Computed values

CuZrGe in Pnma | r2SCAN meta-GGA | electrical resistivity along the a axis at 300 K: 23 uOhm cm | resistivity ρ_b at T = 300 K: 48 uOhm cm | ρ (I ∥ c) at 300 K: 42 uOhm cm
VMoO5 in Cm, at 300 K | r²SCAN+U | lattice component of thermal conductivity (κ_l): 7.5 W/m·K | κ_L (isotopically pure): 7.5 W/m·K | lattice thermal conductivity at a grain size of 100 nm: 5.1 W/m·K | phonon thermal diffusivity: 3.0 mm²/s | constant-volume volumetric heat capacity ρc_v: 2.49 MJ/(m³ K) | heat-capacity-weighted mean anharmonic linewidth relative to frequency (%): 2.6
SnTiZr2O8 in P2 | r2SCAN meta-GGA | Froehlich coupling parameter of the electron polaron: 3.63 | e⁻ polaron binding energy: 310 meV | conduction-band polaron mass: 7.0 m₀ | average energy of the polar longitudinal-optic modes: 81 meV
bismuth metaphosphate in C2221, hole carriers | r²SCAN+SOC (remark: The holes are so heavy that they may hop rather than move in bands, which the calculation assumes) | maximum power factor per unit relaxation time (PF/τ) at 300 K: 14 ×10¹⁰ W/(m K² s) | maximum power factor per unit relaxation time (PF/τ) at 600 K: 12 ×10¹⁰ W/(m K² s) | maximum power factor per unit relaxation time (PF/τ) at 900 K: 11 ×10¹⁰ W/(m K² s)